HfNbB4 in Immm, (102) surface / r2SCAN+rVV10 / surface energy: 2.84 J m-2
Mn6FeSnN2 in P4/mmm / r2SCAN meta-GGA / shear modulus: 74 GPa / E: 186 GPa
IrAl2 in Pnma, (101) surface / r2SCAN meta-GGA / WF: 4.10 eV
orthorhombic CaBi2Ta2O9 / HSE06 hybrid DFT / magnetic moment per atom: 0.00 Bohr magnetons per atom
Ba8Sr23ZrO32 in P4/mmm, No. 123 / PBE0 / volume: 18.0 Å³ per atom
Li4Pd3Ga in R3m / r2SCAN meta-GGA / ΔE_f: -0.49 eV/atom
Zr3WN6 in Ia-3 / r2SCAN meta-GGA / magnetic moment per atom: 0.00 Bohr magnetons per atom
Ba2CuScO4 in P4/mmm, No. 123 / r2SCAN+rVV10 / crystallographic density D_x: 5.53 g/cc / E_hull (compound itself excluded from the hull): -32 meV atom⁻¹ / cohesive energy per atom: 5.88 eV/atom
Ni2CrS4 in Imma / r2SCAN meta-GGA / magnetic moment per atom: 0.30 Bohr magnetons per atom
Mg3P2 in P-3m1, No. 164 / HSE06 hybrid DFT / ΔE_f: -0.75 eV/atom [observed: Mg3P2 (Ia-3): formation enthalpy -464.6 kJ/mol (298 K, relative to white phosphorus)]
Ba3(AsO4)2 in R-3m, No. 166 / HSE06 hybrid DFT / theoretical band gap E_g: 6.27 eV
CuB2C8N8 in C2/m / r2SCAN+rVV10 / equilibrium crystal shape (ECS) elongation: 1.23 / Wulff shape flatness: 1.33 / percentage of total facet area from the dominant form in the equilibrium morphology: 52 % / average surface energy γ_avg of the Wulff particle: 0.25 J m-2 / nanoparticle formation energy (size 5 nm): 0.354 eV/atom / equilibrium crystal shape (ECS) sphericity Ψ: 0.84
Li2AgSn2 in I4_1/amd, No. 141 / r2SCAN meta-GGA / shear modulus: 23 GPa / E: 60 GPa
Re3Pd in P63/mmc / r2SCAN meta-GGA / B_0: 326 GPa
Sc3MgC(111) surface in Pm-3m, No. 221 / r2SCAN meta-GGA / surface energy: 1.63 J m-2
Sc3RuSi3 in Pnma, No. 62 / r2SCAN+rVV10 / crystallographic density D_x: 4.47 g/cc / E_hull (compound itself excluded from the hull): -5 meV atom⁻¹ / cohesive energy per atom: 5.75 eV/atom / density of states at the Fermi energy: 0.44 per eV per atom